Simulation summary

[r2SCAN-D4//rev-vdW-DF2] solid Ga2(C7H13N2)2(Me)4 (C7H13N2 has SMILES CC(C)[N-]C1=NCCC1), molecular crystal, space group P21/c, 2 formula units per primitive cell, hypothetical packing copied from the Al analogue (remark: the same calculation in rev-vdW-DF2 missed its lab check on differences between like compounds; melting and decomposition are ignored; this method overstates metal-organics' vapor pressures, on average over tenfold): log₁₀(P_sat/Pa) at 25 °C = -0.8
[PBE0-D4//rev-vdW-DF2] solid La2(C4H14NSi2)6 (C4H14NSi2 has SMILES C[SiH](C)[N-][SiH](C)C), molecular crystal, space group P-1, 2 formula units per primitive cell (remark: the same calculation in rev-vdW-DF2 missed its lab check on differences between like compounds; melting and decomposition are ignored; this method overstates metal-organics' vapor pressures, on average over tenfold): log₁₀(P_sat/Pa) at 25 °C = -5.6, log₁₀(P_sat/Pa) at 100 °C = 0.1, log₁₀(P_sat/Pa) at 150 °C = 2.8, log₁₀(P_sat/Pa) at 200 °C = 4.9
[rev-vdW-DF2] solid Fe(C14H14O) (C14H14O has SMILES CC(CC([O-])=C1C=CC=C1)c1cc[cH-]c1), crystalline molecular solid of P212121 symmetry, 4 formula units per primitive unit cell (remark: this method missed its lab check on differences between like compounds; melting and decomposition are ignored; this method overstates metal-organics' vapor pressures, on average over tenfold; this functional's sublimation energies depend on the pseudopotentials): log₁₀(P_sat/Pa) at 25 °C = -2.8, log₁₀(P_sat/Pa) at 75 °C = 0.0, log₁₀(P_sat/Pa) at 125 °C = 2.0, log₁₀(P_sat/Pa) at 175 °C = 3.5, sublimation temperature T_sub at a vapour pressure of 1 mmHg = 402 K
[rev-vdW-DF2] solid AlCe(OtBu)7, molecular crystal, space group R3, 1 formula unit per primitive cell (remark: this method missed its lab check on differences between like compounds; melting and decomposition are ignored; this method overstates metal-organics' vapor pressures, on average over tenfold; this functional's sublimation energies depend on the pseudopotentials): log₁₀(P_sat/Pa) at 25 °C = -8.2, log₁₀(P_sat/Pa) at 175 °C = 0.7, log₁₀(P_sat/Pa) at 225 °C = 2.4, log₁₀(P_sat/Pa) at 275 °C = 3.8, sublimation temperature T_sub at a vapour pressure of 1 mmHg = 490 K
[PBE0-D4//rev-vdW-DF2] solid Cd2(C12H28NP2Se2)2(Me)2 (C12H28NP2Se2 has SMILES CC(C)P(=[Se])(N=P([Se-])(C(C)C)C(C)C)C(C)C), molecular crystal, space group P-1, 1 formula unit per primitive cell (remark: the same calculation in rev-vdW-DF2 missed its lab check on differences between like compounds; melting and decomposition are ignored; this method overstates metal-organics' vapor pressures, on average over tenfold): log₁₀(P_sat/Pa) at 25 °C = -5.2, log₁₀(P_sat/Pa) at 150 °C = 1.6, log₁₀(P_sat/Pa) at 200 °C = 3.4, log₁₀(P_sat/Pa) at 250 °C = 4.7, sublimation temperature T_sub at a vapour pressure of 1 mmHg = 436 K
[r2SCAN+rVV10//rev-vdW-DF2] solid Pd(C12H28NP2Te2)2 (C12H28NP2Te2 has SMILES CC(C)P(=[Te])(N=P([Te-])(C(C)C)C(C)C)C(C)C), molecular crystal, space group P-1, 1 formula unit per primitive cell (remark: the same calculation in rev-vdW-DF2 missed its lab check on differences between like compounds; melting and decomposition are ignored; a very soft mode may overstate the entropy and pressure): log₁₀(P_sat/Pa) at 25 °C = -19.0, log₁₀(P_sat/Pa) at 350 °C = 1.3, log₁₀(P_sat/Pa) at 400 °C = 2.6, log₁₀(P_sat/Pa) at 450 °C = 3.8, sublimation temperature T_sub at a vapour pressure of 1 mmHg = 653 K
[r2SCAN-D4//rev-vdW-DF2] solid Os(C17H29)(CO)2H (C17H29 has SMILES CC(C)c1c[c-](C(C)C)c(C(C)C)c1C(C)C), molecular crystal, space group C2/c, 4 formula units per primitive cell, hypothetical packing copied from the Ru analogue, an ordered model of a disordered crystal (remark: the same calculation in rev-vdW-DF2 missed its lab check on differences between like compounds; melting and decomposition are ignored; this method overstates metal-organics' vapor pressures, on average over tenfold): log₁₀(P_sat/Pa) at 25 °C = -0.7, log₁₀(P_sat/Pa) at 75 °C = 1.9, log₁₀(P_sat/Pa) at 125 °C = 3.8, log₁₀(P_sat/Pa) at 175 °C = 5.3, sublimation temperature T_sub at a vapour pressure of 1 mmHg = 353 K
[rev-vdW-DF2] solid Hf(C6H10NO)2(NEt2)2 (C6H10NO has SMILES CN=C(C)C=C(C)[O-]), molecular crystal, sp. gr. C2/c, Z(primitive) = 2, assumed isotypic with the Zr analogue (remark: this method missed its lab check on differences between like compounds; melting and decomposition are ignored; this method overstates metal-organics' vapor pressures, on average over tenfold; this functional's sublimation energies depend on the pseudopotentials): log₁₀(P_sat/Pa) at 25 °C = -4.6, log₁₀(P_sat/Pa) at 100 °C = 0.0, log₁₀(P_sat/Pa) at 150 °C = 2.2, log₁₀(P_sat/Pa) at 200 °C = 3.9, sublimation temperature T_sub at a vapour pressure of 1 mmHg = 421 K
[r2SCAN+rVV10//rev-vdW-DF2] solid Zn(C14H28N3OS)2 (C14H28N3OS has SMILES CC(C)N(C(=O)N=C([S-])N(C(C)C)C(C)C)C(C)C), crystalline molecular solid of P21 symmetry, 2 formula units per primitive unit cell (remark: the same calculation in rev-vdW-DF2 missed its lab check on differences between like compounds; melting and decomposition are ignored; a very soft mode may overstate the entropy and pressure): log₁₀(P_sat/Pa) at 200 °C = -0.2
[r2SCAN-D4//rev-vdW-DF2] solid Mg(C9H15BN)2 (C9H15BN has SMILES CC1=CB(N(C)C)C=C(C)[CH-]1), 2 formula units per primitive cell of the P21/c molecular crystal (remark: the same calculation in rev-vdW-DF2 missed its lab check on differences between like compounds; melting and decomposition are ignored; this method overstates metal-organics' vapor pressures, on average over tenfold; a very soft mode may overstate the entropy and pressure): log₁₀(P_sat/Pa) at 25 °C = -1.2, log₁₀(P_sat/Pa) at 100 °C = 2.7, log₁₀(P_sat/Pa) at 150 °C = 4.5, log₁₀(P_sat/Pa) at 200 °C = 5.9, sublimation temperature T_sub at a vapour pressure of 1 mmHg = 361 K
[rev-vdW-DF2] solid In(C4H10NO)(Me)2 (C4H10NO has SMILES CNCCC[O-]), molecular crystal, s.g. P21, 2 f.u. per primitive cell, hypothetical, gallium-analogue packing (remark: this method missed its lab check on differences between like compounds; melting and decomposition are ignored; this method overstates metal-organics' vapor pressures, on average over tenfold; the real compound may be bridged, and far less volatile; this functional's sublimation energies depend on the pseudopotentials): log₁₀(P_sat/Pa) at 100 °C = 0.3
[r2SCAN+rVV10//rev-vdW-DF2] solid Dy(hfac)3(C4H6N2)2 (C4H6N2 has SMILES Cn1ccnc1), molecular solid with C2/c symmetry, 2-formula-unit primitive cell, idealized ordered version of a disordered crystal (remark: the same calculation in rev-vdW-DF2 missed its lab check on differences between like compounds; melting and decomposition are ignored; the volume may be wrong, to judge by measurements; a very soft mode may overstate the entropy and pressure): log₁₀(P_sat/Pa) at 25 °C = -9.9, log₁₀(P_sat/Pa) at 75 °C = -5.2, log₁₀(P_sat/Pa) at 125 °C = -1.7, log₁₀(P_sat/Pa) at 175 °C = 1.0, sublimation temperature T_sub at a vapour pressure of 1 mmHg = 474 K